Calculated properties

compound; symmetry; case; theory; remark; result
Y3Mg2Ir2PtZn; Amm2; (011) surface, ending in YMgPt over Zn and, on the other side, ending in Mg over Ir; DFT-r2SCAN; -; "averaged surface energy E_surf 1.30 J m-2; mean tensile surface stress averaged over in-plane directions 0.8 N/m"
ordered Hg0.5Zn0.5Te; P-4m2, No. 115; Te on the Hg site, in the growth regime where the defect forms most readily; r2SCAN+rVV10 with HSE06 band edges; -; E_form (E_F at midgap) 1.52 eV
SrCuTeF; P4/nmm; interstitial H; r2SCAN with HSE06 band edges; -; "number of unpaired spins in charge state +1 0.00; number of unpaired spins in charge state 0 1; number of unpaired spins in charge state -1 0.00"
Ag2W2O7 (silver ditungstate); P-1, No. 2; W vacancy, atomic position 2i: 0.23, 0.25, 0.72; r2SCAN with HSE06 band edges; -; number of unpaired spins in charge state -6 0.00
Sr2SnO4 (strontium orthostannate); Cmce, No. 64; Sn on the Sr site; r2SCAN with HSE06 band edges; further charges may be stable; "ZPL of the conduction-band-to-defect transition (initial charge state +1) 2.55 eV; d_FC (electron capture, initial charge state +1) 1.21 eV; mean phonon energy ħω for electron capture at q = +1 50 meV; lower-bound Huang-Rhys factor for capture of an electron by the defect with charge +1 24.1; classical ΔE_b for nonradiative electron capture at charge +1 0.37 eV; luminescence peak if a centre of charge +1 captures an electron radiatively 1.34 eV"
Ca3IrO6; R-3; neutral Ca vacancy, Ca-rich; DFT-r2SCAN; -; formation enthalpy 8.70 eV
ordered Hf0.5Zr0.5O2; Pc, No. 7; complex of Hf-site Si and Hf-site Si, alloy with ordered site occupancy; DFT-HSE06; the host may rearrange around Si_Hf–Si_Hf(+2); pair binding energy (positive if bound) for Fermi level at the host's own trapped hole's level 0.75 eV
TiGeO4; P21/c; O vacancy, site 4e at 0.35 0.7 0.66; DFT-HSE06; further charges may be stable; "(+2/+1) charge transition level above the VBM 3.04 eV; (+2/+1) charge transition level below the CBM 0.19 eV; (+1/0) charge transition level above the VBM 3.04 eV; (+1/0) charge transition level below the CBM 0.18 eV"
beta-potassium tetrafluoroargentate(II); -; (10-2) surface, top layer K, then F and F, from the bulk band edges; DFT-r2SCAN; -; E_vac − E_VBM 5.36 eV
tetragonal scheelite BVO; I41/a, No. 88; Bi-site Ce, in the growth regime where the defect forms most readily; r2SCAN with HSE06 band edges; -; "charge-state +1 formation energy (E_F at the VB maximum) -1.68 eV; charge-state 0 formation energy (E_F at the VB maximum) 0.19 eV; charge-state -1 formation energy (E_F at the VB maximum) 3.55 eV"
CaZnSi2O6 clinopyroxene; -; O vacancy, 8f site at (0.14, 0.25, 0.68); DFT-HSE06; further charges may be stable; "(+2/0) charge transition level above the VBM 3.59 eV; (+2/0) charge transition level below the CBM 2.59 eV"
beta-ZrSi; Cmcm; (010) surface, ending in Si over Zr; DFT-r2SCAN; -; azimuthally averaged tensile surface stress 1.9 N/m